rs-CaO (16-f.u. supercell, 2 Ca replaced with Sr), one quasi-random cell, stress-free, space group Fmmm, pseudocubic axes a ≤ b ≤ c
functional: PBEsol
remark: the same calculation in r2SCAN+rVV10 missed its lab check
soft-mode frequency along the a axis: 236 cm-1
frequency of the b-polarised soft phonon: 236 cm-1
soft-mode frequency (E ∥ c): 236 cm-1
relative contribution of the soft mode to the lattice dielectric constant along a: 0.36
fractional soft-mode contribution to ε_ion along b: 0.36
soft-mode dielectric strength normalised to the sum over all polar phonons (E ∥ c): 0.73

perovskite-phase CaTiO3 with Na occupying 2 of the Ca sites and Ta occupying 2 of the Ti sites in 8 formula units, one quasi-random cell, stress-free, space group P1, pseudocubic axes a ≤ b ≤ c
functional: PBEsol
remark: the same calculation in r2SCAN+rVV10 missed its lab check; the perovskite cell's tilts and polarity may come from its cation order; the cell is polar, so this may be a frozen ferroelectric's response
soft-mode frequency along the a axis: 53 cm-1
frequency of the b-polarised soft phonon: 53 cm-1
soft-mode frequency (E ∥ c): 239 cm-1
relative contribution of the soft mode to the lattice dielectric constant along a: 0.68
fractional soft-mode contribution to ε_ion along b: 0.18
soft-mode dielectric strength normalised to the sum over all polar phonons (E ∥ c): 0.13